First-principles data

[HSE12s] Mg2Pd2Ga3, (001) surface slab, thickness: approx. 12 Å, indexing: ordered cell, substitution: Al for outermost Ga: work function φ = 3.8 eV
[HSE06] HoB12 (space group Fm-3m), (001) facet, d_slab = 3.7 Å (remark: doubtful): work function φ = 6.0 eV [experimental value: HoB12 (phase not stated): work function 4.43 eV (compact sample, effective value at 1900 K, thermionic emission)]